DFT results

pyrite-type GeO₂ / HSE06 hybrid DFT / theoretical band gap 3.1 eV; vs experiment: GeO2 (rutile, P42/mnm): band gap = 4.68 eV
ScIn₂S₄ [R3̄m, No. 166] / r2SCAN+rVV10 / theoretical band gap 0.0 eV
Hf₂Bi [I4/mmm, No. 139] / r2SCAN+rVV10 / theoretical band gap 0.0 eV
InAlSeS₂ [Cmc2₁, No. 36] / HSE06 hybrid DFT / theoretical band gap 2.6 eV